First-principles data

Formula	Symmetry	Case	Theory	Result
lithium tin tungsten oxide Li2SnWO6	R3, rhombohedral	-	PBE	theoretical direct gap Eg,dir 2.900 eV
intermetallic WPt	Cmmm, orthorhombic	on the lattice of WAg	PBE	theoretical band gap Eg 0.00 eV